We ran harmonic transition-state theory on optB88-vdW//rev-vdW-DF2 on the reaction Ru(CH3C(CH)CHC(CH2)CH3)* → Ru* + CH3C(CH)CHC(CH2)CH3* on Ru(10-15) precovered with 13.3 O per nm² (A = 1.35 nm²) (remark: the same calculation in rev-vdW-DF2 missed its lab check on clean surfaces' barriers; the layer rearranges into a higher form than its reference, and a lower one may exist; the search may have missed a lower arrangement of the layer) and found that its log10 of the forward rate constant in s⁻¹ (200 °C) is -39.0, its log10 of the forward rate constant in s⁻¹ (300 °C) is -29.9, its log10 of the forward rate constant in s⁻¹ (400 °C) is -23.5 and its log10 of the backward rate constant in s⁻¹ (300 °C, per site at unit coverages) is -23.0.

We ran HSE06 ΔSCF on r2SCAN+rVV10 geometries on an O atom (in CHMnO2; bonded to C; accepting an H bond from O) of the adsorbed product of the step O-Mn(EtCp)* + HCOOH → O-Mn(O2CH)* + EtCpH (earlier: Mn(EtCp)2 binds at O-H and loses EtCp as EtCpH) on α-cristobalite SiO2(101) with 4.9 Q³ silanols/nm² (adsorption density 0.61 nm⁻²) (remark: not checked against measurements; the product may have lower forms) and found that its core-level O 1s binding-energy shift (relative to O bonded to C in gaseous HCOOH) is -1.11 eV.

When the band of the Mo-O stretch of O bonded to Mo and two Ti (mixed with the symmetric Mo-O stretch of O bonded to Mo and Ti; one mode per cell) at the reacting site after the step MoO2Cl* → MoO2* + Cl* (earlier: MoO2Cl2 dissociates at its bond to Cl) on bare anatase (101) face of TiO2 (simulation cell of 1.2 nm²) is calculated with r2SCAN+rVV10 (remark: the product may have lower forms), the mean length of the stretching bonds is 1.866 Å and the Cartesian force constant between the bond's two atoms (along the bond) is 19.9 eV/Å².

When the reaction Ir(Me-amd)(CO)2* → Ir(CO)2* + Me-amd* on Ir(111) precovered with 15.5 Zn per nm² (1.61 nm² cell, Me-amd: N,N'-dimethylacetamidinate) is calculated with rev-vdW-DF2 (remark: this method missed its lab check on clean surfaces' barriers; DFT didn't follow the whole path), the activation barrier from the adsorbed reactant is 0.40 eV, the energy of the transition state relative to the gas-phase reactant is -0.90 eV and the energy of the transition state less that on the clean surface, both relative to the gas is 2.18 eV.

We ran transition-state theory on HSE06-D3(BJ)//r2SCAN+rVV10 on the reaction O-H* + InMe2(dmp) → O-InMe(dmp)* + CH4 (first ligand exchange; dmp = 3-dimethylaminopropyl) on hydroxylated wurtzite ZnO(0001), with 5.6 bridging OH per nm² (1.08 nm² cell) (remark: r2SCAN+rVV10 missed its lab check on barriers; the polar slab has an unscreened field) and found that its log10 of the rate constant of crossing the barrier in s⁻¹ (from an intermediate, 100 °C) is 0.3, its log10 of the rate constant of crossing the barrier in s⁻¹ (from an intermediate, 200 °C) is 2.9, its log10 of the rate constant of crossing the barrier in s⁻¹ (from an intermediate, 300 °C) is 4.7 and its log10 of the rate constant of crossing the barrier in s⁻¹ (from an intermediate, 400 °C) is 5.9.

When W substituting for Si at the 90° Si-core basal Shockley partial in SiC in P6_3mc (4H polytype, Burgers vector 1/3⟨1-100⟩, line along ⟨11-20⟩, glide plane (0001), core structure: glide set, with the double-period reconstruction, one defect per 12.3 Å of line) is calculated with r2SCAN meta-GGA (remark: this method missed its lab check in Si), the binding energy to the dislocation (positive if they attract, Fermi level at mid-gap, charge 0 at the core and +1 in the bulk) is 1.19 eV, the binding energy to the dislocation (positive if they attract, charge +2) is 0.82 eV, the binding energy to the dislocation (positive if they attract, charge +1) is 1.14 eV and the binding energy to the dislocation (positive if they attract, charge 0) is 1.23 eV.

We ran rev-vdW-DF2 on Al(C2H5)3 adsorbed on Al-terminated θ-CuAl2(001) precovered with 3.3 (Cp) per nm² (A = 1.83 nm²) (remark: this method missed its lab check on clean surfaces; the clean surface's cell may differ in width; it binds differently on the clean surface) and found that its change in adsorption energy from the clean surface (positive if weaker) is 0.21 eV.

When RhCl(PF3)2* → RhCl(PF3)* + PF3* on Rh(211) precovered with 4.5 Si atoms/nm² (A = 1.78 nm²) is calculated with harmonic transition-state theory on rev-vdW-DF2 (remark: this method missed its lab check on clean surfaces' barriers; no saddle, as the path falls straight to the products; may be too fast, as any rise to the separated fragments isn't counted; further bonds break past the saddle), the log10 of the reaction probability per collision from the gas (300 °C) is 0.0.

We ran r2SCAN+rVV10 on the reaction Ta-O + H2S → Ta-SH + H-O of one molecule with one Ta-O bond in amorphous-phase Ta2O5 (for cleavage of one 2.01 Å bond selected for a low transition-state energy, where the attacked Ta has 5 O neighbors and the departing O has 3 Ta neighbors, with angles of 100° and 141° to the bond at that O) (remark: a learned potential made the glass) and found that its zero-point correction to the energy of the molecule beside the bond before it reacts (relative to the free gas and the empty glass) is 0.12 eV.

We ran HSE06 hybrid DFT on a Li substitutional on La in rhombohedral perovskite LaAlO3 (remark: r2SCAN misplaces the host's 4f levels; the host's gap may be too narrow) and found that its transition level above valence band (0/-2) is 0.74 eV and its transition level below conduction band (0/-2) is 4.74 eV.

We ran HSE06 hybrid DFT on the B–Al complex (B_Si–Al_Si) in hafnon (HfSiO4) (charge -1, spin 1/2, about Cs symmetry, nucleus: O with 1 Al at 1.73 Å and 2 Hf at 2.04 to 2.15 Å, 2.77 Å from the atom with the most spin, mean of 2 alike) and found that its principal ¹⁷O hyperfine value (smallest in size) is 0.92 MHz, its principal ¹⁷O hyperfine value (middle in size) is 1.08 MHz, its principal ¹⁷O hyperfine value (largest in size) is -9.27 MHz and its core-polarization part of the isotropic ¹⁷O hyperfine coupling is 2.61 MHz.

When a surface Zr atom (bonded to 6 O, and to N of the adsorbate; 1.5 Å below the adsorbate-free surface's top heavy atom) beside intact adsorbed SiH2(NEt2)2 on ZrO2(-111) (monoclinic, hydroxylated, bridging OH at 4.5 nm⁻²) (adsorption density 0.75 nm⁻²) is calculated with PBEsol ΔSCF on r2SCAN+rVV10 geometries (remark: its lab check passed, but had no case like this; a bond of the surface opens; less sure for a transition metal in a compound), the core-level Zr 3d5/2 binding-energy shift (relative to the substrate's own line) is -0.18 eV.

We ran rev-vdW-DF2 on the transition state for diffusion of Si into the N-terminated ε-TaN(10-11) surface (Si coverage 1.2 nm⁻², path between the lowest-energy surface site and the lowest-energy site at 2.15–4.3 Å depth) (remark: the saddle leads to a state with a displaced host atom) and found that its height of Si above the clean surface's top atoms is -2.66 Å, its distance from Si to the nearest N is 1.76 Å, its distance from Si to the nearest Ta is 2.27 Å and its Bader charge of Si is 0.46 e.

When the reaction SiH3(NiPr2) → SiH3* + NiPr2* (dissociative adsorption) on bare Ge(100) with asymmetric dimers in a p(2×2) arrangement (surface supercell of 1.28 nm²) is calculated with r2SCAN+rVV10, the Si-Ge distance at the transition state (a bond that the reaction forms) is 2.39 Å, the N-Ge distance at the transition state (a bond that the reaction forms) is 1.97 Å, the Si-N distance at the transition state (a bond that the reaction breaks) is 2.56 Å and the lower bound on the transition state's imaginary frequency is 158 cm-1.

When Hf0.25Zr0.75O2:Al (Pca2₁, 6.25% cation-site substitution, 1.56% of O sites vacant for charge balance) (zero stress, single Zr23Hf7Al2O63 SQS, single domain, axis 1 ∥ long axis, axis 3 ∥ P (fluorite reference)) is calculated with DFT (PBEsol) (remark: not checked against measurements; functionals disagree widely), the piezoelectric constant d33 is -2.6 pm/V and the piezoelectric constant d33,f of a clamped film (along c) is -4.82 pm/V.

When a Ru substitutional on Ti in tetragonal SrTiO3 (charge -1, spin 1/2, about C4h symmetry, nucleus: Ru with 6 O at 1.99 to 2.03 Å, part of the defect and with the most spin) is calculated with HSE06 hybrid DFT (remark: some of the distortion may be the host's own), the net spin on the atom (in its Voronoi cell) is 0.795 electrons, the net s spin on the atom (in its PAW sphere) is 0.003 electrons, the net p spin on the atom (in its PAW sphere) is 0.003 electrons and the net d spin on the atom (in its PAW sphere) is 0.773 electrons.

We ran harmonic transition-state theory on rev-vdW-DF2 on the reaction cyclo[C(C)CHCHCHCH]* → CHCHC(C)CHCH* on Si-terminated HfSi(210) (axes b < c < a) (remark: this method missed its lab check on barriers) and found that its log10 of the forward rate constant in s⁻¹ (200 °C) is 0.1, its log10 of the forward rate constant in s⁻¹ (300 °C) is 2.4, its log10 of the forward rate constant in s⁻¹ (400 °C) is 4.0 and its log10 of the backward rate constant in s⁻¹ (300 °C) is 5.6.

We ran collision-limit rate theory on ωB97M-V//ωB97X-D3(BJ) on the protolytic elimination of HBr from Sc(CH3O)Br2 + CH3OH to form Sc(CH3O)2Br in the gas phase (remark: this method missed its lab check on rates; no saddle was found, and the real rate may be far lower; the pair may be trapped as a complex) and found that its log10 of an upper bound on the rate constant in cm³ molecule⁻¹ s⁻¹ (100 °C, high-pressure limit) is -14.0, its log10 of an upper bound on the rate constant in cm³ molecule⁻¹ s⁻¹ (200 °C, high-pressure limit) is -13.1, its log10 of an upper bound on the rate constant in cm³ molecule⁻¹ s⁻¹ (300 °C, high-pressure limit) is -12.6 and its log10 of an upper bound on the rate constant in cm³ molecule⁻¹ s⁻¹ (400 °C, high-pressure limit) is -12.2.

We ran DD-PBE0 on r2SCAN geometries on an additional Ti atom in carbon-doped oxide (SiCOH) with one methyl per Si atom (εF = Eg/2, referenced to the VBM) (remark: not checked against measurements; the glass is a bond-switching model; a higher charge may be more stable; no lower charge was tried) and found that its most stable charge state is 2 e.

When BH3 adsorbed on Mo(321) precovered with 3.0 (CH3)3CN per nm² (1.67 nm² cell) is calculated with r2SCAN+rVV10//rev-vdW-DF2 (remark: the same calculation in rev-vdW-DF2 missed its lab check on clean surfaces; the layer rearranges into a lower form than its reference; the search may have missed a lower arrangement of the layer; the clean surface's cell may differ in width), the change in adsorption energy from the clean surface (positive if weaker) is -0.25 eV.

We ran r2SCAN+rVV10//rev-vdW-DF2 on SiCl3OH* dissociation into SiCl2OH* and Cl* on Si-terminated Mo3Si(110) with 11.8 preadsorbed O atoms per nm² (A = 1.35 nm²) (remark: the same calculation in rev-vdW-DF2 missed its lab check on clean surfaces' barriers; the layer has a lower arrangement that the search missed; the surface itself rearranges) and found that its energy of the transition state relative to the gas-phase reactant is 0.26 eV.

We ran r2SCAN meta-GGA on an O atom (bonded to 3 Ga; 2.96 Å from the defect) at an O vacancy (charge 0; the missing O was bonded to 1 Ga and 2 Zn; nearest metals Ga at 1.5 Å, Zn at 1.6 Å, Zn at 1.7 Å, Zn at 3.5 Å and Zn at 3.6 Å) in non-crystalline Ga-Zn oxide of metal composition Ga:Zn = 1:1 (remark: not checked against measurements; a learned potential made the glass; with the core hole its sign may differ) and found that its initial-state O 1s binding-energy shift (relative to its element's mean in the defect-free film) is 0.06 eV and its initial-state O 1s binding-energy shift (relative to the same atom without the defect) is -0.09 eV.

We ran HSE06 hybrid DFT on the Zn–Y complex (Zn_Al–Y_Al) in alpha-Al2O3 (charge-state-specific ground-state geometry) (remark: its two charges lie on unlike sites or axes; not checked against measurements) and found that its transition level above valence band (0/-1) is 1.27 eV, its pressure coefficient of the transition level's height above the valence band (0/-1) is 10 meV/GPa and its pressure coefficient of the transition level's depth below the conduction band (0/-1) is 41 meV/GPa.

When rock-salt ZnO with 4 Be for Zn in 16 formula units (one quasi-random cell, stress-free, space group P1, pseudocubic axes a ≤ b ≤ c) is calculated with DFT (PBEsol) (remark: not checked against measurements; the rock-salt cell is probably only metastable; the rock-salt cell is far from its ideal form; functionals give different forms of the rock-salt cell; includes local shifts around the defects), the mean polar displacement of Zn along a is 0.009 Å, the mean polar displacement of Zn along b is 0.069 Å, the mean polar displacement of Zn along c is 0.311 Å and the ionic polarization from formal charges is 34.8 μC/cm².